| Compound | System | Theory | Remark | Result |
|---|---|---|---|---|
| rutile cell of 16 TiO₂ formula units with 2 Ti replaced with Al and 1 O atom removed | lowest arrangement found, (101) film clamped to the lattice of IrO2, space group Cm, the ideal rutile cell's axes | LDA | not checked against measurements; the rutile cell can't hold a distortion that may lower it; functionals give different space groups; for one orientation of the dopants; undoped rutile TiO2 comes out much too soft; includes local shifts around the defects | avg. Ti polar shift ∥ a 0.035 Å; average Ti polar off-centering along b 0.033 Å; c component of the average Ti polar displacement 0.000 Å |
| SrTiO₃ (perovskite, 8 f.u. cell, 4 Ba in place of Sr) | one quasi-random cell, (001) film clamped to the lattice of SrMoO3, space group Cc, pseudocubic axes a ≤ b | r²SCAN+rVV10 | not checked against measurements; for one orientation of the dopants; omits the quantum motion that keeps real SrTiO3 non-polar; includes local shifts around the defects | avg. Ti polar shift ∥ a 0.088 Å; average Ti polar off-centering along b 0.088 Å; c component of the average Ti polar displacement 0.052 Å |
| rutile TiO2 with 1 Al for Ti and 1 F for O in 8 formula units | lowest arrangement found, (110) film clamped to the lattice of MoO2, space group P1, the ideal rutile cell's axes a ≤ b | LDA | not checked against measurements; undoped rutile TiO2 comes out much too soft; includes local shifts around the defects | avg. Ti polar shift ∥ a 0.030 Å; average Ti polar off-centering along b 0.024 Å; c component of the average Ti polar displacement 0.037 Å |
| BaTiO₃ (perovskite, 8 f.u. cell, 2 Sn in place of Ti) | single SQS realization, lattice and atoms fully relaxed at zero pressure, Cm, axes apc ≤ bpc ≤ cpc | PBEsol | not checked against measurements; includes local shifts around the defects | avg. Ti polar shift ∥ a 0.068 Å; average Ti polar off-centering along b 0.068 Å; c component of the average Ti polar displacement 0.151 Å |
| CaTiO₃ perovskite (2 Al_Ti + 1 O vacancy per 8 f.u.) | zero-stress geometry in P1, lowest-energy atomic arrangement found, axes chosen so that apc ≤ bpc ≤ cpc | PBEsol | not checked against measurements; includes local shifts around the defects | avg. Ti polar shift ∥ a 0.020 Å; average Ti polar off-centering along b 0.007 Å; c component of the average Ti polar displacement 0.024 Å |
| rutile cell of 8 TiO₂ formula units with 2 Ti replaced with Al and 1 O atom removed | (001) epilayer, -1% biaxial strain, most stable atomic arrangement identified, sp. gr. Cm, ideal rutile crystal axes chosen so that a ≤ b | LDA | not checked against measurements; undoped rutile TiO2 comes out much too soft; includes local shifts around the defects | avg. Ti polar shift ∥ a 0.029 Å; average Ti polar off-centering along b 0.029 Å; c component of the average Ti polar displacement 0.042 Å; polarization P from ionic displacements and formal charges 10.7 μC/cm2 |
| perovskite SrTiO3 | (110) film clamped to the lattice of SrRuO3, space group Cc, pseudocubic axes a ≤ b | LDA | not checked against measurements; functionals disagree on how polar it is; omits the quantum motion that keeps real SrTiO3 non-polar | avg. Ti polar shift ∥ a 0.012 Å; average Ti polar off-centering along b 0.012 Å; c component of the average Ti polar displacement 0.007 Å |
| rutile cell of 8 TiO₂ formula units with 2 Ti replaced with Sc and 1 O atom removed | most stable arrangement identified, unstressed, Imm2 (No. 44), ideal rutile frame with a ≤ b | LDA | not checked against measurements; undoped rutile TiO2 comes out much too soft; includes local shifts around the defects | avg. Ti polar shift ∥ a 0.048 Å; average Ti polar off-centering along b 0.048 Å; c component of the average Ti polar displacement 0.000 Å; polarization P from ionic displacements and formal charges 6.5 μC/cm2 |